Calculated properties

Compound	Space group	System	Method	Result
Cu$_{3}$PO$_{4}$	P$\bar{4}$3m, No. 215	-	GGA-PBEsol	min. optical phonon freq. at Γ (imag. as negative) -118.8 cm⁻¹
CdAg$_{2}$SiSTe$_{3}$	Cm, No. 8	-	r²SCAN	min. optical phonon freq. at Γ (imag. as negative) 30.54 cm⁻¹
W3MoS5Se3	P3m1	-	rVV10	min. optical phonon freq. at Γ (imag. as negative) 15.42 cm⁻¹
Sr2Au	Pnnm	+2.4% biaxial strain in the (010) plane	HSE	min. optical phonon freq. at Γ (imag. as negative) 15.43 cm⁻¹
Ba$_{2}$IrNiO$_{6}$ (barium iridium nickel oxide)	Fm$\bar{3}$m, No. 225	biaxially strained by +3% in the (001) plane, cell otherwise fixed	PET-OMat-S (machine-learned potential)	min. optical phonon freq. at Γ (imag. as negative) 61.06 cm⁻¹
intermetallic Nb$_{3}$W$_{2}$Mo	Amm2, No. 38	-	GGA-PBEsol	min. optical phonon freq. at Γ (imag. as negative) 150.4 cm⁻¹; λ 0.276; mean free path l$_{e}$ of conduction electrons at 300 K 14.77 nm
Be$_{2}$CdZn$_{2}$S$_{5}$ (beryllium cadmium zinc sulfide)	R3m, No. 160	pressurized to 4 GPa	GGA-PBEsol	min. optical phonon freq. at Γ (imag. as negative) 39.21 cm⁻¹; mean high-frequency relative permittivity 5.960; n$_{∞}$ (orientational average) 2.441; double refraction (n$_{e}$ − n$_{o}$) 0.087
TiCr3	Immm	-	r²SCAN	min. optical phonon freq. at Γ (imag. as negative) 211.8 cm⁻¹